Computed values

CaRhIrP2 [P3221] was studied in r²SCAN, where its CBM effective mass equals 1.20 m_0.
LaCaAsTe [R3m] was studied in r2SCAN+rVV10, where its electric field gradient V_zz at Ca equals 0.013 ×10²¹ V/m², its Ca-site field-gradient asymmetry parameter equals 0.00, its Ca quadrupolar coupling constant C_Q (absolute value) equals 0.012 MHz, its highest nuclear quadrupole resonance frequency of calcium equals 0.003 MHz, its electric field gradient V_zz at La equals 1.98 ×10²¹ V/m² and its La-site field-gradient asymmetry parameter equals 0.00.